Computed values

zinc-blende GaAs (F-43m), Ga on As's site next to Si on As's site, charge -1, atom: Si with 4 Ga at 2.38 to 2.45 Å, part of the defect by r2SCAN ΔSCF (remark: such values missed their lab check; one k-point can split like atoms by about 0.3 eV; the frozen core may make Si's shifts 10 to 20% too large) -> Si 2p binding energy minus that of silicon substituting for gallium in charge state +1 -2.67 eV, initial-state contribution to the Si 2p core-level shift relative to substitutional Si on the Ga site in charge state +1 -2.49 eV, final-state screening term in ΔEB(Si 2p) relative to Si_Ga(q = +1) -0.18 eV
Si₀.₇₅Ge₀.₂₅(001) channel strained to Si with HfO₂/SiO₂ as gate dielectric, Si atom (bonded to 1 H at 1.46 Å and 3 O at 1.63 Å; bonded to the added H; 2.1 Å into the amorphous SiO2 from the Si0.75Ge0.25/SiO2 interface at the channel's lower face) at interstitial H (charge -1; 2.0 Å into the amorphous SiO2 from the Si0.75Ge0.25/SiO2 interface at the channel's lower face) in a stack by PBEsol ΔSCF on HSE06 geometries (remark: atoms' shifts narrowly missed their lab check; one small model of the interface; the alloy is an ordered stand-in; atoms move off their sites; the frozen core made Si's shifts 12% too large in test molecules; includes this model's interface dipole) -> Si 2p core-level shift (CLS) from the mean binding energy inside the Si₀.₇₅Ge₀.₂₅ in the absence of the defect 2.87 eV, initial-state component of the Si 2p binding-energy shift, referenced to the average peak position inside the pristine Si₀.₇₅Ge₀.₂₅ 0.94 eV, core-hole relaxation part of the Si 2p chemical shift with respect to the mean line inside the defect-free Si₀.₇₅Ge₀.₂₅ 1.93 eV
nitrided SiO2 on the polar faces of 4H-SiC, Si atom (bonded to 1 H at 1.51 Å, 3 O at 1.66 to 1.76 Å and 1 N at 1.92 Å; bonded to the added H; 2.0 Å into the amorphous SiO2 from the interface at the Si face (0001) of 4H-SiC) at interstitial H (charge -1; 3.1 Å into the amorphous SiO2 from the interface at the Si face (0001) of 4H-SiC) in a stack by HSE06 ΔSCF (remark: atoms' shifts narrowly missed their lab check; one small model of the interface; the frozen core made Si's shifts 12% too large in test molecules) -> Si 2p CLS vs. the same atom with the defect absent -1.50 eV
orthorhombic Hf₀.₅Zr₀.₅O₂(100)/amorphous SiO₂ stack, Si atom (bonded to 4 O at 1.53 to 1.78 Å; 2.6 Å from the defect's centre; 3.3 Å into the amorphous SiO2 from the interface) at an O vacancy (charge +2; 3.0 Å into the amorphous SiO2 from the interface) in a stack by r2SCAN ΔSCF on HSE06 geometries (remark: atoms' shifts narrowly missed their lab check; one small model of the interface; the alloy is an ordered stand-in; the frozen core made Si's shifts 12% too large in test molecules) -> Si 2p CLS vs. the same atom with the defect absent 1.96 eV
SiO2 on Si(111), Si atom (bonded to 1 F at 1.61 Å, 2 O at 1.63 Å and 1 Si at 2.32 Å; bonded to the added F; 1.3 Å into the amorphous SiO2 from the interface) at a Si dangling bond (backed by two O and one Si) with added F (charge 0; 1.6 Å into the amorphous SiO2 from the interface) in a stack by HSE06 ΔSCF (remark: atoms' shifts narrowly missed their lab check; one small model of the interface; the frozen core made Si's shifts 12% too large in test molecules; includes this model's interface dipole) -> Si 2p binding energy shift with respect to the average in the interior of defect-free silicon 3.09 eV
cubic Y₂O₃, pair made of Ca replacing Y and Si replacing Y, charge 0, on the Y site with 6 O at 2.25 to 2.33 Å, atom: Si with 4 O at 1.67 to 1.69 Å, part of the defect by HSE06 ΔSCF on r2SCAN geometries (remark: such values missed their lab check; the frozen core may make Si's shifts 10 to 20% too large) -> Si 2p binding energy minus that of silicon substituting for yttrium in charge state +1 -0.29 eV
monoclinic HfO₂, pair made of Si replacing Hf and interstitial Cu, charge +1, atom: Si with 5 O at 1.67 to 1.89 Å and 1 Cu at 2.34 Å, part of the defect by HSE06 ΔSCF on r2SCAN geometries (remark: such values missed their lab check; the frozen core may make Si's shifts 10 to 20% too large) -> Si 2p binding energy minus that of silicon substituting for hafnium in charge state 0 0.27 eV
monoclinic-phase (001) HfO₂ on top of a-SiO₂, Si atom (bonded to 4 O at 1.57 to 1.88 Å; 1.7 Å from the defect's centre; 3.8 Å into the amorphous SiO2 from the interface) at an O vacancy (charge +2; 4.6 Å into the amorphous SiO2 from the interface) in a stack by PBEsol ΔSCF on HSE06 geometries (remark: atoms' shifts narrowly missed their lab check; one small model of the interface; a final state kept from drawing electrons into an empty level; the frozen core made Si's shifts 12% too large in test molecules; not converged with the cell's size) -> Si 2p BE shift (reference: mean peak position inside the amorphous SiO₂, defect absent) 2.06 eV, initial-state contribution to the Si 2p core-level shift relative to the mean line position inside defect-free amorphous SiO₂ 2.33 eV
amorphous Al2O3 on amorphous SiO2, Si atom (bonded to 1 H at 1.48 Å and 4 O at 1.70 to 1.78 Å; bonded to the added H; 4.1 Å into the amorphous SiO2 from the interface) at interstitial H (charge -1; 4.5 Å into the amorphous SiO2 from the interface) in a stack by HSE06 ΔSCF (remark: atoms' shifts narrowly missed their lab check; one small model of the interface; the frozen core made Si's shifts 12% too large in test molecules) -> Si 2p CLS vs. the same atom with the defect absent -2.33 eV
SiO₂-covered Si₃N₄, Si atom (bonded to 1 O at 1.61 Å and 3 N at 1.69 to 1.82 Å; bonded to the added O; 2.3 Å into the amorphous Si3N4 from the interface) at interstitial O (charge -2; 2.6 Å into the amorphous Si3N4 from the interface) in a stack by r2SCAN ΔSCF on HSE06 geometries (remark: atoms' shifts narrowly missed their lab check; one small model of the interface; the frozen core made Si's shifts 12% too large in test molecules) -> Si 2p BE shift (reference: mean peak position inside the amorphous Si₃N₄, defect absent) -0.47 eV
cubic AlAs, pair made of Si replacing Al and an As-site vacancy, charge 0, atom: Si with 3 As at 2.46 Å, part of the defect by HSE06 ΔSCF on r2SCAN geometries (remark: such values missed their lab check; one k-point can split like atoms by about 0.3 eV; the frozen core may make Si's shifts 10 to 20% too large) -> Si 2p binding energy minus that of silicon substituting for aluminum in charge state +1 -1.61 eV
4H-SiC, pair made of Ge replacing Si and a C-site vacancy, 4H polytype, charge 0, on the C site with 4 Si at 1.89 Å and the Si site with 4 C at 1.89 to 1.90 Å, atom: Si with 3 C at 1.87 to 1.99 Å, 1.9 Å from the defect by HSE06 ΔSCF on r2SCAN geometries (remark: such values missed their lab check; the frozen core may make Si's shifts 10 to 20% too large) -> silicon 2p core-electron binding energy minus its value at the same site in the defect-free lattice -0.41 eV, Si 2p core-level binding energy shift relative to the average over Si sites in the perfect crystal -0.39 eV